Calculated properties

| Compound | Space group | System | Method | Remark | Defect formation enthalpy ΔH_f [eV] |
|---|---|---|---|---|---|
| hexagonal HfZr6In | P-6m2, No. 187 | neutral zirconium vacancy (site 2 of 2), 24-atom supercell, referenced to the pure elements | SOGGA | doubtful: it includes the strain energy of another functional's geometry | 2.78 |
| BaSr2O | Fd-3m | neutral O interstitial, 32-atom cell, from the pure elements | r2SCAN+rVV10 | doubtful: the cells may be in different spin or electronic states, so their differences needn't come from the stated change | -6.43 |
| tetragonal Tl2SeI4 | I4/mmm, No. 139 | neutral thallium vacancy, 28-atom supercell, referenced to the pure elements | r2SCAN+rVV10 | doubtful: it includes the strain energy of another functional's geometry | 1.97 |
| tetragonal Y5SnSi2 | I4/mcm, No. 140 | neutral silicon vacancy, 32-atom supercell, referenced to the pure elements | optPBE-vdW | doubtful: it includes the strain energy of another functional's geometry | 2.70 |
| trigonal Cd3Hg3S4Te2 | P3m1, No. 156 | neutral sulfur vacancy (site 1 of 4), 48-atom supercell, referenced to the pure elements | DFT (PBEsol) | doubtful: it includes the strain energy of another functional's geometry | 3.28 |
| trigonal Mg3RhCu2 | P-3m1, No. 164 | neutral antisite magnesium on the copper sublattice, 36-atom supercell, referenced to the pure elements | HSE06 hybrid DFT | doubtful: it includes the strain energy of another functional's geometry | 0.49 |
| tetragonal Ca2Ni3CuGa4 | P-4m2, No. 115 | neutral antisite copper on the gallium sublattice (site 3 of 3), 30-atom supercell, referenced to the pure elements | r2SCAN meta-GGA | - | 1.14 |
| monoclinic InAl5As5Sb | Cm, No. 8 | neutral aluminum vacancy (site 4 of 5), 36-atom supercell, referenced to the pure elements | HSE06 hybrid DFT | doubtful: it includes the strain energy of another functional's geometry | 4.06 |
| monoclinic Cd5Zn2S7 | Cm, No. 8 | neutral cadmium vacancy (site 3 of 5), 28-atom supercell, referenced to the pure elements | HSE06 hybrid DFT | doubtful: it includes the strain energy of another functional's geometry | 5.21 |
| tetragonal Ni3GeSe4 | I-42m, No. 121 | neutral nickel vacancy (site 2 of 2), 32-atom supercell, referenced to the pure elements | mBEEF | doubtful: it includes the strain energy of another functional's geometry | 0.28 |
| tetragonal La2Pd3AuAs4 | P-4m2, No. 115 | neutral arsenic vacancy (site 3 of 3), 30-atom supercell, referenced to the pure elements | r2SCAN meta-GGA | - | 1.81 |
| Ta5Rh | Cmmm | neutral Rh-on-Ta antisite (next to 2 Rh and 12 Ta), 36-atom cell, Ta-rich | HSE06 hybrid DFT | doubtful: it includes the strain energy of another functional's geometry | 1.10 |
| MnRh2Ga4 | P4/mmm | neutral Rh-on-Ga antisite, 28-atom cell, from the pure elements | MACE-MPA-0 (machine-learned potential) | - | 1.05 |
| rhombohedral Ta2V3Ni | R-3m, No. 166 | neutral nickel vacancy, 24-atom supercell, referenced to the pure elements | DFT-LDA | doubtful: it includes the strain energy of another functional's geometry | 3.36 |
| trigonal ZrTaSe2Te2 | P-3m1, No. 164 | neutral tellurium interstitial, 24-atom supercell, referenced to the pure elements | MS2 | doubtful: it includes the strain energy of another functional's geometry | 1.67 |
| In4P3As | Pmm2 | neutral In vacancy (next to 2 As and 2 P), 32-atom cell, from the pure elements | r2SCAN meta-GGA | - | 4.48 |
| Au2AgTe4 | C2/c | neutral N interstitial, 28-atom cell, from the pure elements | PET-OMat-S (machine-learned potential) | - | 1.95 |
| tetragonal ordered Sn0.1Ge0.3Si0.6 | I-4m2, No. 119 | neutral interstitial hydrogen, 30-atom supercell, referenced to the pure elements | PET-MAD-S 1.6 (machine-learned potential) | - | 1.32 |
| tetragonal Ba2FeTaO6 | P4/mmm, No. 123 | neutral oxygen vacancy (next to 1 Fe and 1 Ta), 30-atom supercell, referenced to the pure elements | r2SCAN meta-GGA | not the ground state; doubtful: the run may have ended in a false, metastable or unconverged electronic or spin state | 4.95 |
| Mg2YPd5 | I4/mmm | neutral N interstitial, 32-atom cell, from the pure elements | HSE06 hybrid DFT | doubtful: it includes the strain energy of another functional's geometry | 1.34 |
| tetragonal Nb4CoAs | P4/mcc, No. 124 | neutral antisite arsenic on the niobium sublattice, 24-atom supercell, referenced to the pure elements | DFT (PBEsol) | - | 0.26 |
| tetragonal Ti2Al5 | I4/mmm, No. 139 | neutral titanium vacancy, Ti-rich case, periodic cell with 35 atoms | DFT (PBEsol) | - | 2.04 |
| hexagonal Nb4ZnSnC2 | P-6m2, No. 187 | neutral carbon vacancy, 32-atom supercell, referenced to the pure elements | optPBE-vdW | doubtful: it includes the strain energy of another functional's geometry | 2.57 |
| tetragonal PtPdNi2 | P4/mmm, No. 123 | neutral palladium vacancy, 32-atom supercell, referenced to the pure elements | MACE-MPA-0 (machine-learned potential) | - | 1.49 |
| hexagonal Pu2Ir3Rh3B4 | P6/mmm, No. 191 | neutral boron vacancy (next to 6 Ir), 24-atom supercell, referenced to the pure elements | DFT-LDA | doubtful: it includes the strain energy of another functional's geometry | 0.13 |
| La7Ir2Te2 | Imm2 | neutral Te-on-Ir antisite, 33-atom cell, from the pure elements | PET-MAD-S 1.6 (machine-learned potential) | - | -1.08 |
| hexagonal SnGe2C | P-6m2, No. 187 | neutral carbon interstitial, 32-atom supercell, referenced to the pure elements | DFT (PBEsol) | - | 3.38 |
| ZrRh2Cu | Fm-3m | neutral Zr-on-Cu antisite, 32-atom cell, from the pure elements | optB86b-vdW | doubtful: it includes the strain energy of another functional's geometry | -1.90 |
| monoclinic MoPt4Ni3 | C2/m, No. 12 | neutral antisite platinum on the nickel sublattice (next to 4 Ni and 8 Pt), 32-atom supercell, referenced to the pure elements | PET-OMat-S (machine-learned potential) | - | 0.14 |
| elpasolite Cs2NaYCl6 | - | neutral cesium vacancy, 30-atom supercell, referenced to the pure elements | DFT-LDA | doubtful: it includes the strain energy of another functional's geometry | 6.01 |
| trigonal KCdSbCl6 | P312, No. 149 | neutral potassium interstitial, 27-atom supercell, referenced to the pure elements | HSE06 hybrid DFT | doubtful: two programs disagree under PBEsol | -0.87 |
| NaSrTa2O6 | Cmmm | neutral H interstitial, 30-atom cell, from the pure elements | r2SCAN meta-GGA | - | 2.29 |